Ta3RhGe2C (space group Fd-3m)
functional: r²SCAN
mean surface energy of the equilibrium morphology: 1.99 J m⁻²
flatness of the crystal's equilibrium form: 1
Wulff shape elongation: 1
sphericity (Wulff construction): 0.97
formation energy of a 5 nm nanoparticle: -0.337 eV/atom

trigonal BaSi2 (space group P-3m1)
functional: r²SCAN
mean surface energy of the equilibrium morphology: 0.50 J m⁻²
area fraction of the dominant facet family in the Wulff shape: 27 %
flatness of the crystal's equilibrium form: 1
Wulff shape elongation: 1.39
sphericity (Wulff construction): 0.93
formation energy of a 5 nm nanoparticle: -0.321 eV/atom

Co3Ni12Bi (space group P4/mmm)
functional: r²SCAN
mean surface energy of the equilibrium morphology: 1.72 J m⁻²
area fraction of the dominant facet family in the Wulff shape: 43 %
flatness of the crystal's equilibrium form: 1
Wulff shape elongation: 1.14
sphericity (Wulff construction): 0.94
formation energy of a 5 nm nanoparticle: 0.253 eV/atom

molybdic anhydride (MoO3) (space group P2_13)
functional: r²SCAN
mean surface energy of the equilibrium morphology: 0.14 J m⁻²
area fraction of the dominant facet family in the Wulff shape: 87 %
flatness of the crystal's equilibrium form: 1
Wulff shape elongation: 1
formation energy of a 5 nm nanoparticle: -1.984 eV/atom

K3Y2Sc4Ni4Bi5Se2 (space group R3m)
functional: r²SCAN+rVV10
mean surface energy of the equilibrium morphology: 0.46 J m⁻²
area fraction of the dominant facet family in the Wulff shape: 67 %
flatness of the crystal's equilibrium form: 3.88
Wulff shape elongation: 1
sphericity (Wulff construction): 0.68
formation energy of a 5 nm nanoparticle: -0.786 eV/atom

CsRh8Sb5 (space group P4/mmm)
functional: r²SCAN
mean surface energy of the equilibrium morphology: 0.61 J m⁻²
area fraction of the dominant facet family in the Wulff shape: 64 %
flatness of the crystal's equilibrium form: 3.59
Wulff shape elongation: 1
sphericity (Wulff construction): 0.71
formation energy of a 5 nm nanoparticle: -0.284 eV/atom

KCa2W2ReO12 (space group C2/c)
functional: r²SCAN
mean surface energy of the equilibrium morphology: 0.34 J m⁻²
area fraction of the dominant facet family in the Wulff shape: 55 %
flatness of the crystal's equilibrium form: 2.62
Wulff shape elongation: 1.03
sphericity (Wulff construction): 0.78
formation energy of a 5 nm nanoparticle: -2.539 eV/atom

MgHf2B3 (space group P-3m1)
functional: r²SCAN
mean surface energy of the equilibrium morphology: 1.66 J m⁻²
area fraction of the dominant facet family in the Wulff shape: 53 %
flatness of the crystal's equilibrium form: 2.55
Wulff shape elongation: 1
sphericity (Wulff construction): 0.81
formation energy of a 5 nm nanoparticle: -0.585 eV/atom

CsSc12Te15 (space group P-62m)
functional: r²SCAN+rVV10
mean surface energy of the equilibrium morphology: 0.36 J m⁻²
area fraction of the dominant facet family in the Wulff shape: 62 %
flatness of the crystal's equilibrium form: 3.09
Wulff shape elongation: 1
sphericity (Wulff construction): 0.73
formation energy of a 5 nm nanoparticle: -1.294 eV/atom

beta-manganese monoboride
functional: r²SCAN
mean surface energy of the equilibrium morphology: 2.75 J m⁻²
area fraction of the dominant facet family in the Wulff shape: 30 %
flatness of the crystal's equilibrium form: 1.05
Wulff shape elongation: 1.05
sphericity (Wulff construction): 0.94
formation energy of a 5 nm nanoparticle: -0.285 eV/atom

V17S32 (space group P-3m1)
functional: r²SCAN
mean surface energy of the equilibrium morphology: 0.26 J m⁻²
area fraction of the dominant facet family in the Wulff shape: 47 %
flatness of the crystal's equilibrium form: 2.12
Wulff shape elongation: 1
sphericity (Wulff construction): 0.85
formation energy of a 5 nm nanoparticle: -1.020 eV/atom

Ba3Pd2O4Br2 (space group I4/mmm)
functional: r²SCAN+rVV10
mean surface energy of the equilibrium morphology: 0.42 J m⁻²
area fraction of the dominant facet family in the Wulff shape: 66 %
flatness of the crystal's equilibrium form: 4.01
Wulff shape elongation: 1
sphericity (Wulff construction): 0.68
formation energy of a 5 nm nanoparticle: -1.937 eV/atom